First-principles data

DFT-r2SCAN predicts that InGeTe (space group R-3m) (on the lattice of InSnTe) has a density of states within about 0.2 eV of the Fermi energy of 0.069 states/eV per atom.
DFT-HSE06 gives TiTa4 (space group R-3m) (-1.2% biaxial strain in the (0001) plane) a density of states within about 0.2 eV of the Fermi energy of 1.064 states/eV per atom, a strain-induced change in total energy of 6.017 meV per atom and a mean in-plane normal stress in the tension-positive convention of -4.379 GPa.
TM predicts that MoSi (space group Pm-3m) has a density of states within about 0.2 eV of the Fermi energy of 1.121 states/eV per atom and a mean carrier speed at the Fermi energy of 4.630 10⁵ m/s.
DFT (LDA) predicts that Zr2TiCu (space group P42/mmc) has a density of states within about 0.2 eV of the Fermi energy of 1.348 states/eV per atom.
optB88-vdW predicts that FeCr2S4 (space group C2/m) (-2.4% isotropic strain within the (001) plane) has a density of states within about 0.2 eV of the Fermi energy of 0.675 states/eV per atom.
DFT-r2SCAN gives Sc2AgCu (space group Cmcm) a density of states within about 0.2 eV of the Fermi energy of 0.676 states/eV per atom.
HISS gives HfPb (space group Cmcm) a density of states within about 0.2 eV of the Fermi energy of 0.398 states/eV per atom and a mean carrier speed at the Fermi energy of 4.044 10⁵ m/s.
DFT-HSE06 gives MgCu2Al3 (space group P4/mmm) a density of states within about 0.2 eV of the Fermi energy of 0.251 states/eV per atom.
DFT-PBEsol predicts that AgRuAu2 (space group I-4m2) has a density of states within about 0.2 eV of the Fermi energy of 1.048 states/eV per atom, a mean carrier speed at the Fermi energy of 2.448 10⁵ m/s, a spin polarization P close to the Fermi level of -48.20 %, a shear modulus (VRH average) of 49.23 GPa, a VRH-averaged elastic modulus E of 135.1 GPa and an elastic constant C11 of 212.3 GPa.
DFT-r2SCAN gives In2B3P5 (space group Imm2) a density of states within about 0.2 eV of the Fermi energy of 0.068 states/eV per atom.
optB86b-vdW gives ordered HfIn0.5Ga0.5 (space group P4/mmm) a density of states within about 0.2 eV of the Fermi energy of 0.686 states/eV per atom.
DFT-PBEsol predicts that inverse Heusler Mn2NiSn (remark: not the ground state; doubtful: the cells may be in different spin or electronic states, so their differences needn't come from the stated change) has a density of states within about 0.2 eV of the Fermi energy of 0.910 states/eV per atom.
LDA (VWN) predicts that SrMgGaGe2 (space group I-4m2) has a density of states within about 0.2 eV of the Fermi energy of 0.326 states/eV per atom.
WC predicts that FeGa2Si (space group P63/mmc) (-3.6% isotropic strain within the (0001) plane) has a density of states within about 0.2 eV of the Fermi energy of 0.441 states/eV per atom, a strain-induced change in total energy of 42.65 meV per atom and a mean in-plane normal stress in the tension-positive convention of -15.16 GPa.
DFT (LDA) gives Ni2AuIn (space group P4/mmm) (remark: doubtful: the average over energy may be far from the value at the Fermi level itself, and can even change the other way) a density of states within about 0.2 eV of the Fermi energy of 0.304 states/eV per atom.
mBEEF predicts that Cu7In (space group Fm-3m) has a density of states within about 0.2 eV of the Fermi energy of 0.225 states/eV per atom.
DFT-HSE06 predicts that CaCu2Si2N (space group I4/mmm) has a density of states within about 0.2 eV of the Fermi energy of 0.239 states/eV per atom.
DFT-PBEsol predicts that TaMoAuPt (space group Pmmm) has a density of states within about 0.2 eV of the Fermi energy of 0.920 states/eV per atom, a mean carrier speed at the Fermi energy of 3.402 10⁵ m/s, a shear modulus (VRH average) of 107.9 GPa, a VRH-averaged elastic modulus E of 284.0 GPa, a VRH Poisson's ratio of 0.316 and a longitudinal acoustic velocity (polycrystalline average) of 4.781 km s⁻¹.
DFT-HSE06 gives InRuAs (space group P-62m) (constrained to the MgRuAs lattice) a density of states within about 0.2 eV of the Fermi energy of 0.366 states/eV per atom.
LDA (VWN) predicts that PtTe (space group R-3m) (+0.8% isotropic strain within the (0001) plane) has a density of states within about 0.2 eV of the Fermi energy of 0.474 states/eV per atom and a mean carrier speed at the Fermi energy of 7.857 10⁵ m/s.
r²SCAN+rVV10 predicts that TiMoN2 (space group I41/amd) has a density of states within about 0.2 eV of the Fermi energy of 0.587 states/eV per atom.
DFT (LDA) gives B11 TiCu (-3% isotropic strain within the (110) plane) a density of states within about 0.2 eV of the Fermi energy of 0.585 states/eV per atom and a mean carrier speed at the Fermi energy of 3.963 10⁵ m/s.
DFT (LDA) predicts that RhCu2Zn4 (space group I4/mmm) has a density of states within about 0.2 eV of the Fermi energy of 0.341 states/eV per atom.
PBEsol+SOC predicts that TaNb2Au3 (space group P4/mmm) (constrained to the TaNb2Rh3 lattice) has a density of states within about 0.2 eV of the Fermi energy of 0.626 states/eV per atom.
LDA+SOC predicts that MnRh2Ga (space group Fm-3m) has a density of states within about 0.2 eV of the Fermi energy of 0.616 states/eV per atom, a largest local spin magnetic moment μ_spin of 3.283 μB and a maximum absolute site-resolved orbital moment m_orb of 0.037 μB.
DFT-PBEsol predicts that Ti (space group P6/mmm) (+1.2% uniaxial strain along [1-100]) (remark: doubtful: the average over energy may be far from the value at the Fermi level itself, and can even change the other way) has a density of states within about 0.2 eV of the Fermi energy of 0.996 states/eV per atom.
HSEsol+SOC gives LaLi4Ag2 (space group I4/mmm) (on the lattice of LaPd4Ag2) a density of states within about 0.2 eV of the Fermi energy of 0.482 states/eV per atom.
DFT-PBEsol predicts that Ta2W3Mo2 (space group R-3m) has a density of states within about 0.2 eV of the Fermi energy of 0.402 states/eV per atom, a shear modulus (VRH average) of 125.0 GPa, a VRH-averaged elastic modulus E of 326.4 GPa, an elastic constant C11 of 443.1 GPa, an elastic constant C12 of 192.0 GPa and an elastic constant C13 of 208.4 GPa.
r²SCAN+rVV10 gives Ru2AlSi2 (space group P-3m1) a density of states within about 0.2 eV of the Fermi energy of 0.559 states/eV per atom.
rev-vdW-DF2 gives Ti2CGe MAX phase (space group P63/mmc) a density of states within about 0.2 eV of the Fermi energy of 0.413 states/eV per atom.
WC predicts that Pd2AgSn2 (space group P-3m1) has a density of states within about 0.2 eV of the Fermi energy of 0.292 states/eV per atom.
DFT-HSE06 gives RhLi2Ga (space group P4/mmm) a density of states within about 0.2 eV of the Fermi energy of 0.273 states/eV per atom and a mean carrier speed at the Fermi energy of 7.233 10⁵ m/s.